| Crystal | Symmetry | System | Theory | Remark | Result |
|---|---|---|---|---|---|
| rhombohedral Al3 Ca2 Rh1 | R3̄m | point defect V_Rh[0], 24-atom cell | AM05 | - | DOS near EF (about ±0.4 eV) 0.531 states/eV per atom |
| orthorhombic Ag1 Ca2 In1 | Pmma | (100) surface plane, 10.5 Å film | WC | doubtful: it includes the strain energy of another functional's geometry | surface energy per unit area 0.70 J/m2 |
| F3 Pb1 | - | (001) surface slab, about 9 Å thick, with Br for the outermost F | GGA-PBEsol | - | calculated smallest direct gap 2.029 eV |
| Au1 Pd2 Zn1 | - | (110) surface slab, about 9 Å thick | GGA-PBEsol | - | calculated energy gap 0.00 eV |
| Zr2WMo3 | R-3m | - | TM | - | formation energy from the elements -0.12 eV atom⁻¹ |
| InGaPSb | P3m1 | (11-20) surface, 4.2 Å film | r²SCAN | - | E_vac − E_CBM 3.82 eV |
| trigonal Al1 Co2 Si2 | P3̄m1 | point defect Sc_Al, 1 in 9 | r²SCAN+rVV10 | - | substitutional energy 0.57 eV |
| trigonal Ba1 Ga2 Mg1 Zn2 | P3̄m1 | (112̄0) surface plane, 8.8 Å film | r²SCAN | - | surface energy per unit area 0.76 J/m2 |
| Fe2Co3Ge | P-3m1 | (10-10) surface, 3.4 Å film | PET-OMat-S (machine-learned potential) | - | surface energy per unit area 2.13 J/m2 |
| cubic Ca1 F2 | Fm3̄m | - | HLE16 | doubtful | direction-averaged hole mass mh (harmonic mean) 2.599 m0 |
| tetragonal Nb1 Pt12 Zn3 | P4/mmm | point defect V_Zn[0] (site 2 of 2), 32-atom cell, from the pure elements | PET-MAD-S 1.6 (machine-learned potential) | - | energy of formation 2.24 eV |
| orthorhombic Ni2 Si1 Sr1 | Pmmn | (100) surface plane, 6.0 Å film | LDA | doubtful: it includes the strain energy of another functional's geometry | surface energy per unit area 1.51 J/m2 |
| Sr2NiH5 | I4mm | neutral Sr interstitial, 32-atom cell, from the pure elements | GGA-PBEsol | - | energy of formation 2.04 eV |
| orthorhombic Al2 In3 Sb5 | Imm2 | (100) surface plane, 4.5 Å film | HSE | - | average nearest-neighbor distance ⟨dNN⟩ 2.679 Å; film thickness measured between the outermost atomic centers 3.151 Å; closest atom–atom distance 2.615 Å |
| SrLaCu2Sb2 | P-3m1 | K substituting for La, 1 in 4 | HSE12 | - | DOS near EF (about ±0.4 eV) 0.256 states/eV per atom |
| hexagonal Cu7 Ni2 | P6̄2m | point defect V_Cu[0] (11-fold site), 27-atom cell | GGA-PBEsol | - | DOS near EF (about ±0.4 eV) 0.714 states/eV per atom |
| tetragonal B1 Ir2 Zn2 | P4/mbm | (100) surface plane, 11.3 Å film | HSE | - | electron work function 4.22 eV |
| CaZnO2 | P3121 | - | GGA-PBEsol | - | calculated largest spacing between adjacent energy levels near the Fermi level 2.426 eV; calculated E_gap (HOMO-LUMO) 2.426 eV |
| trigonal Co1 Ni2 Pd1 | P3m1 | - | r²SCAN | - | lowest optical phonon frequency at Γ (imaginary shown as negative) 80.21 1/cm |
| Sc2HfPt9 | P4/mmm | neutral Pt vacancy (site 4 of 4), 24-atom cell, from the pure elements | r²SCAN | - | energy of formation 2.03 eV |
| RuNbO4 | I41md | - | r²SCAN | - | lattice parameter a 6.793 Å; unit-cell parameter c 5.811 Å; theoretical density 6.391 g/cm³; average nearest-neighbor distance ⟨dNN⟩ 1.968 Å; closest atom–atom distance 1.929 Å |
| Rh2NiZn3 | P-3m1 | - | MACE-MPA-0 (machine-learned potential) | - | formation energy from the elements -0.36 eV atom⁻¹ |
| Nb4InSiC2 | P-6m2 | neutral Si vacancy, 32-atom cell | HSE | - | DOS near EF (about ±0.4 eV) 0.372 states/eV per atom |
| cubic Ge1 Li1 Lu1 Pd1 | F4̄3m | point defect V_Pd[0], 32-atom cell | r²SCAN | - | calculated E_gap (HOMO-LUMO) 0.094 eV |
| triclinic Al2 As4 Ga3 P1 | P1 | point defect Te_As (site 4 of 4), 1 in 12 | r²SCAN | - | lattice parameter a 4.011 Å; b-axis lattice constant 5.675 Å; unit-cell parameter c 10.60 Å; avg. dopant–NN distance (4 neighbors) 2.702 Å; lattice volume change on a per-atom basis 2.316 % |
| orthorhombic C1 N1 S1 Tl1 | Pbcm | (010) surface plane, 6.7 Å film | r²SCAN | - | average nearest-neighbor distance ⟨dNN⟩ 1.701 Å; film thickness measured between the outermost atomic centers 5.539 Å; closest atom–atom distance 1.179 Å |
| Sr2ZnO3 | C2/c | - | HSE | - | atomic volume 15.2 A^3/atom |
| orthorhombic Li1 Pd2 Pt1 | Cmmm | - | HISS | - | DOS near EF (about ±0.4 eV) 0.489 states/eV per atom |
| trigonal K5 P2 Rb1 | P3m1 | (112̄0) surface plane, 5.7 Å film | HISS | - | calculated smallest direct gap 0.531 eV |
| Lu2AlNbO7 | Cm | neutral O vacancy (site 2 of 5), 33-atom cell | RS-DDH | - | calculated E_gap (HOMO-LUMO) 3.461 eV |
| Sr4SbAsBr2 | I-4m2 | - | SOGGA | - | formation energy from the elements -1.53 eV atom⁻¹ |
| monoclinic Co5 Ir1 Ti4 V2 | Cm | - | PET-OMat-S (machine-learned potential) | - | atomic volume 13.3 A^3/atom |